| Compound | Space group | Case | Method | Remark | Result |
|---|---|---|---|---|---|
| wurtzite ZnO | P63mc | interstitial H, in its lowest form at each charge | DD-r2SCAN | not checked against measurements | charge-state +1 relaxation volume, Fermi level pinned to the valence band edge 8.9 Å³; relaxation volume for q = +1, EF at the CBM 11.3 Å³; formation energy shift per percent of tensile biaxial (001) strain, q = +1, at EF = EV -94 meV/%; linear coefficient of E_f(ε) for uniaxial stress in the [100] direction, ε > 0 in tension, charge state +1, εF at the VBM -26 meV/% |
| one N atom replacing one O atom in a-InGaZnO4 cooled at a rate of 3 K ps⁻¹ | - | at an O site originally bonded to Ga at 1.87 Å, Zn at 2.06 Å, In at 2.12 Å | DFT-r2SCAN | a learned potential made the glass; not checked against measurements, and a related check on crystals missed; one site in one model | (+1/-1) CTL above the VBM 0.48 eV |
| H-terminated Si(110) (one H per surface Si atom) | - | etch step (*Si)(*SiH)2SiH + CF3(g) → (*Si)(*SiH)2Si• + CHF3(g) (CF3• taking H), 1.25 nm² cell | transition-state theory on HSE06-D3(BJ)//r2SCAN+rVV10 with a CCSD(T) cluster correction | this method missed its lab check on barriers; semilocal DFT tends to lower or remove radicals' barriers | log10 of the reaction rate per free site in s⁻¹ from the gas phase at 1 Torr and 25 °C 1.7; log10 of the reaction rate per free site in s⁻¹ from the gas phase at 1 Torr and 250 °C 2.0; log10 of the reaction rate per free site in s⁻¹ from the gas phase at 1 Torr and 600 °C 2.4; log10 of the elementary-step rate constant in s⁻¹ from the adsorbed state at T = 25 °C 10.4 |
| amorphous In-Ga-Zn-O (In:Ga:Zn = 2:2:1) | - | O atom (bonded to 2 Ga and 1 Zn; 3.47 Å from the defect) at interstitial H (charge +1; as a hydroxyl; nearest metals Ga at 2.3 Å, Zn at 2.6 Å, Ga at 2.9 Å, In at 3.1 Å and Ga at 3.2 Å) | DFT-r2SCAN | not checked against measurements; a learned potential made the glass; includes a lasting rearrangement of the glass; without the cell's charged background, about 0.2 eV higher per unit of positive charge; with the core hole its sign may differ | initial-state contribution to the O 1s binding energy shift from the average over O atoms in the defect-free film 0.34 eV; defect-induced initial-state shift in the O 1s binding energy of the same atom 0.04 eV |
| amorphous In-Ga-Zn-O (In:Ga:Zn = 1:3:2) | - | O atom (bonded to 2 In and 2 Ga at 1.86 to 2.19 Å), defect-free, quenched sample 2 | LAK on r2SCAN geometries | such values missed their lab check; a learned potential made the glass | C_Q(¹⁷O) -1.00 MHz |
| the gas-phase dissociative electron attachment e⁻ + P(tBu)Cl2 → P(tBu)Cl + Cl⁻ | - | - | r2SCAN-D4//ωB97X-D3(BJ) | not checked against measurements | thermodynamic threshold (T = 0 K) -0.14 eV |
| bare W(110) surface | - | C atom (in C6H6N; bonded to N and 2 C, and to W of the surface) of the adsorbed product of the step aniline → NHPh* + H* (aniline dissociates at a bond to H), coverage 0.88 per nm² | PBEsol ΔSCF on r2SCAN+rVV10 geometries | its lab check passed, but had no case like this; the product may have lower forms | binding energy of the C 1s photoemission line (zero at the Fermi level, calibrated using one measured line) 285.49 eV |
| gaseous InMe2(vinyl)⁺ | - | doublet, cation of: dimethyl(vinyl)indium | ωB97X-D3(BJ) | - | shortest center-to-ligand In-C distance 2.071 angstrom; largest In–C separation between centre and ligand 2.566 angstrom; smallest ∠(C–In–C) 95 °; ∠(C–In–C)_max 165 ° |
| the gas-phase dissociative ionization e⁻ + WF5 → WF4⁺ + F + 2 e⁻ | - | - | ωB97M-V//ωB97X-D3(BJ) | not checked against measurements | thermodynamic threshold (T = 0 K) 13.65 eV |
| manganese replacing one host atom in the outermost plane of the molybdenum (110) surface | - | - | rev-vdW-DF2 | this method missed its lab check on pure metals | E_f(Mn_Mo) referenced to a free Mn atom and solid Mo -3.86 eV; ΔE_seg (this site minus the equivalent site at 4.4 Å depth) -0.47 eV |
| Zr4Al3 | P6/mmm | r2SCAN structure | r2SCAN + SOC + Boltzmann transport with a constant mean free path | not checked against measurements | transverse ordinary magnetoresistance Δρ/ρ0 (three-axis mean, B × mean free path = 100 T·nm) 1.9 %; transverse ordinary magnetoresistance Δρ/ρ0 (three-axis mean, B × mean free path = 1000 T·nm) 61 %; longitudinal orbital magnetoresistance Δρ/ρ at Bℓ = 100 T nm, averaged over three axes 0.56 %; longitudinal orbital magnetoresistance Δρ/ρ at Bℓ = 1000 T nm, averaged over three axes 13 % |
| BaSn3 | P63/mmc | r2SCAN structure | PBEsol + Boltzmann transport with a constant mean free path | the same calculation in r2SCAN missed its lab check; so anisotropic that a polycrystal's value can lie far from the mean | ordinary Hall effect (OHE) coefficient in a weak a-axis magnetic field at 295 K (negative for electrons) -1.27 ×10⁻¹⁰ m³/C; ordinary weak-field Hall coefficient at 295 K with the field along the c axis (negative for electron-like carriers) -10.5 ×10⁻¹⁰ m³/C; direction-averaged initial slope dρ_H/dB of the ordinary Hall resistivity at 295 K (negative if electron-like) -4.36 ×10⁻¹⁰ m³/C |
| L21 Pd2HfAl | - | r2SCAN structure | LAK | the lattice has imaginary phonons at 295 K in one or more functionals | product of bulk resistivity and electron mean free path, ρ₀λ, for constant mean free path 11.9 ×10⁻¹⁶ Ω m² |
| reaction of Rh(CH2CHCH2)(CO)2 with HCOOH to form Rh(HCOO)(CO)2 and CH3CHCH2 in the gas phase | - | - | transition-state theory with Eckart tunneling on ωB97M-V//ωB97X-D3(BJ) | this method missed its lab check on rates; part of the path wasn't followed, so the barrier may be higher | log10 k_HPL at 100 °C (k in cm³/molecule/s) -24.3; log10 k_HPL at 200 °C (k in cm³/molecule/s) -22.4; log10 k_HPL at 300 °C (k in cm³/molecule/s) -21.1; log10 k_HPL at 400 °C (k in cm³/molecule/s) -20.2 |
| the gas-phase dissociation Zn(allyl)Cl → ZnCl + allyl | - | - | CCSD(T)//ωB97X-D3(BJ) | not checked against measurements | bond cleavage energy at 0 K 2.66 eV |
| theta-Al2O3 | - | vacancy-H pair (V_Al–H_i), in its lowest form at each charge | DFT-HSE06 | not checked against measurements | algebraically smallest eigenvalue of Pij, the elastic dipole tensor, in the -2 charge state with EF at the valence-band edge (positive if the crystal expands) -18.8 eV; intermediate principal value of the elastic dipole tensor (positive = expansive) for charge state -2, Fermi level at the VBM 1.8 eV; P1 in the -2 charge state for EF = Ev (elastic dipole principal values ordered P1 ≥ P2 ≥ P3, positive for dilatation of the crystal) 11.2 eV |
| anatase polymorph of TiO2 doped substitutionally with 1 Mg (for Ti) and interstitially with 2 H per 8 formula units | - | lowest arrangement found, stress-free, space group P1, the ideal anatase cell's axes a ≤ b, single domain at 0 K and fixed strain | DFT (LDA) | the same calculation in r2SCAN+rVV10 missed its lab check | mean static dielectric constant ε0 37.8; static relative permittivity along the a axis 45.3; static κ along the b axis 46.4; c-axis static κ 21.6 |
| gaseous methyltrioxorhenium (ReO3Me) | - | Re atom (bonded to 3 O and C), isolated molecule | r2SCAN+rVV10 | - | length of the Re–O bond 1.70 angstrom; length of the Re–C bond 2.07 angstrom |
| reaction PtCl2(CO)2(g) + 2 SiH3CH3(g) → PtSi(s) + SiCl2(g) + 2 CO(g) + 3 H2(g) + 2 CH3(g) | - | - | optB88-vdW//rev-vdW-DF2 | this method missed its lab check, putting depositions too far uphill | electronic energy change of the reaction, ΔE 3.89 eV; ΔG at 200 °C with each gas at 1 bar 0.28 eV; ΔG at 300 °C with each gas at 1 bar -0.38 eV; ΔG at 400 °C with each gas at 1 bar -1.03 eV |
| anatase polymorph of TiO2 doped substitutionally with 1 In (for Ti) and interstitially with 1 Li per 8 formula units | - | lowest arrangement found, stress-free, space group Cm, the ideal anatase cell's axes a ≤ b, single domain at 0 K and fixed strain | DFT-PBEsol | the same calculation in r2SCAN+rVV10 missed its lab check; a very soft mode makes the permittivity uncertain along one axis; functionals disagree over twofold along one direction; the cell is polar, so this may be a frozen ferroelectric's response | mean static dielectric constant ε0 135; static relative permittivity along the a axis 57.1; static κ along the b axis 319; c-axis static κ 28.9 |
| alpha-cristobalite SiO2 (101) surface, single silanol coverage 4.9 /nm² | - | reaction O-SiMe2(NMe2)* + H → O-SiMe2(NMeCH2)* + H2 (hydrogen abstraction by a radical; following O-H* + SiMe2(NMe2)2 → O-SiMe2(NMe2)* + HNMe2; the grafted Si is bonded to one O of the surface), 1.63 nm² cell | RPBE//r2SCAN+rVV10 | not checked against measurements | forward reaction barrier from the adsorbed state -0.01 eV; apparent barrier referenced to separated reactants 0.07 eV; activation energy of the reverse reaction starting from the adsorbed products 0.58 eV; overall activation energy, largest rise from any state to a later one, with desorption included 0.08 eV |
| bcc W(110) / one sheet of h-BN / bcc W(110) junction | - | listed from the bottom up, matched at 7:9:7 surface cells, strained by up to 1.6%, each crystal's close-packed rows turned from the last one's by 6° then 6°, taking the sheet's zigzag rows | rev-vdW-DF2 | the same calculation in r2SCAN missed its lab check; an idealized interface; a layer is distorted or partly rebuilt | work of adhesion (between the h-BN and the upper W) 1.28 J/m² |
| gas-phase reaction WCl5 + cyclo[OSiH2OSiH2] → W(OSiH2OSiH2Cl)Cl4 | - | second reactant: a molecular model of a siloxane ring of two Si; surface modeled: silica | ωB97X-D3(BJ) | - | entropy of reaction at 298 K and 1 bar -140.0 J/(mol K); ΣZPE(products) − ΣZPE(reactants) 4.3 kJ/mol |
| gas-phase reaction Y(tBu)3 → YH(tBu)2 + Me2C=CH2 | - | - | ωB97M-V//PBE0-D3(BJ) | not checked against measurements; the saddle lies below the separated products | enthalpy of activation, ΔH‡, at T = 298 K for one step 55.1 kJ/mol; Gibbs free energy of activation at 298 K and 1 bar (one step) 57 kJ/mol; Gibbs free energy of activation at 500 K and 1 bar (one step) 58 kJ/mol; Gibbs free energy of activation at 700 K and 1 bar (one step) 59 kJ/mol |